DFT results

Calculations on the C_B(0,-1) C_B(0,0) C_B(1,0) C_N(-1,-2) C_N(0,-1) C_N(0,-2) defect in hBN under (−1, −1)% strain with r²SCAN Berry phase and orbital centroids yield a Stark difference dipole of 14.0 D. With r²SCAN, we obtain for cubic FeVSb (space group F$\bar{4}$3m) a cell volume per atom of 16.7 Å^3/atom. With GGA-PBEsol, we obtain for {Ca$_9$Lu$_2$Y$_1$}[Mg$_3$Sc$_3$Al$_2$](Si$_{12}$)O$_{48}$ (dopant: Ce) an a$_{host}$ of 12.032 angstrom. With GGA-PBEsol, we obtain for an isolated Ga atom in bulk Cu subjected to +0.4 GPa at 550 °C (remark: positive pressure is hydrostatic tension) an impurity–vacancy binding energy of 0.124 eV and an exchange barrier of 0.546 eV.